First-principles data

Br₆Cs₃InRb₂ in C2/m, no. 12; r2SCAN+rVV10; dNN(In–Br): 3.35 Å; dNN(Rb–Br): 3.41 Å; dNN(Cs–Br): 3.56 Å
Ag₆Ba₂La in P6/mmm, no. 191; r2SCAN meta-GGA; CIELAB lightness L*: 80; CIE a*: -3; b*: 7; chroma (C*ab): 8
Cu₃Ge₄La₂Pt in P4̄m2, no. 115; r2SCAN meta-GGA; orbital-resolved DOS at EF for La 5d (eV⁻¹ per La atom): 0.44; orbital-resolved DOS at EF for La 4f (eV⁻¹ per La atom): 0.076; orbital-resolved DOS at EF for Pt 5d (eV⁻¹ per Pt atom): 0.35; orbital-resolved DOS at EF for Cu 3d (eV⁻¹ per Cu atom): 0.11; orbital-resolved DOS at EF for Ge 4s (eV⁻¹ per Ge atom): 0.039; orbital-resolved DOS at EF for Ge 4p (eV⁻¹ per Ge atom): 0.31
PbTe3 in I4/mmm; r2SCAN+rVV10; DOS at the Fermi level (SOC included): 0.43 per eV per atom
I₄KLa in P2/m, no. 10; HSE06 hybrid DFT; calculated minimum direct band gap: 3.38 eV; calculated band gap with SOC: 3.12 eV; calculated minimum vertical band gap in the presence of SOC: 3.12 eV
In₃Pt₄Sr₂ in Cmce, no. 64; r2SCAN meta-GGA; free-carrier plasma frequency: 3.57 eV; r.m.s. Fermi speed: 5.17 ×10⁵ m/s; product of electrical resistivity ρ and carrier mean free path λ: 21.7 ×10⁻¹⁶ Ω m²; min. plasma freq.: 3.18 eV; largest principal value of ωp: 3.89 eV; ρλ along the most favorable axis: 18.4 ×10⁻¹⁶ Ω m²
Ag₂Al₉La₃ in Immm, no. 71; r2SCAN meta-GGA; orbital-resolved DOS at EF for La 5d (eV⁻¹ per La atom): 0.83; orbital-resolved DOS at EF for La 4f (eV⁻¹ per La atom): 0.071; orbital-resolved DOS at EF for Ag 4d (eV⁻¹ per Ag atom): 0.080; orbital-resolved DOS at EF for Al 3p (eV⁻¹ per Al atom): 0.22
C2HN3 in Cmc21; r2SCAN meta-GGA; electron effective mass mn* (density of states): 0.61 m_0; effective density of states at the conduction band edge at 300 K: 1.2e+19 cm^-3; ΔE to next CB: 1.75 eV; hole effective mass: 1.4 m_0; density of states effective mass of holes: 2.4 m_0; valence band effective density of states Nv at 300 K: 9.2e+19 cm^-3
Al₂EuGe in Pnma, no. 62; r2SCAN meta-GGA; average Bader volume of Eu: 20.7 Å3; average Bader volume of Al: 16.4 Å3; average Bader volume of Ge: 32.8 Å3
AgCdCuSe₄Sn in I4̄, no. 82; r2SCAN+rVV10; Ag 4d orbital occupancy per atom: 9.8; band center ε_4d − EF of occupied Ag states: -3.61 eV; Cu 3d orbital occupancy per atom: 9.8; band center ε_3d − EF of occupied Cu states: -1.73 eV; Cd 4d orbital occupancy per atom: 10; band center ε_4d − EF of occupied Cd states: -8.73 eV
ordered SnSe₀.₅S₀.₅ in Pmc2₁, no. 26; r2SCAN+rVV10; single-crystal elastic constant C11: 80.2 GPa; single-crystal elastic constant C12: 32.6 GPa; single-crystal elastic constant C13: 14.8 GPa; single-crystal elastic constant C22: 35.7 GPa; single-crystal elastic constant C23: 18.0 GPa; single-crystal elastic constant C33: 55.4 GPa
Ba₂GaGeP in P2₁/m, no. 11; r2SCAN+rVV10; Bader partial charge averaged over Ba sites: 1.30 e; Bader partial charge averaged over Ga sites: 0.07 e; Bader partial charge averaged over Ge sites: -1.17 e; Bader partial charge averaged over P sites: -1.51 e